First-principles data

* Ca2RhPd (P4/mmm): r2SCAN Ca–Pd nearest-neighbor distance 2.98 Å, Ca–Rh nearest-neighbor distance 2.98 Å
* IrNiMg₂Ge₂ (Ibam, no. 72): r2SCAN magnitude of e²qQ/h at the Ni site 5.49 MHz, highest zero-field quadrupole resonance frequency of the Ni nuclei 3.07 MHz, Vzz at the Ge nucleus -4.75 ×10²¹ V/m², (Vxx − Vyy)/Vzz at the Ge site 0.20, magnitude of e²qQ/h at the Ge site 22.5 MHz, highest zero-field quadrupole resonance frequency of the Ge nuclei 3.74 MHz